Simulation summary

r2SCAN gives fcc Rh Σ3(111)[1-10] symmetrical tilt grain boundary with H solute (solute swapped for a Rh atom 0.4 Å from the plane of the boundary, one per 0.75 nm² of boundary area) (remark: this method missed its lab check; the solute relaxes over 1 Å off that site) a segregation energy relative to an interstitial site in bulk Rh (negative = favorable segregation) of 1.21 eV.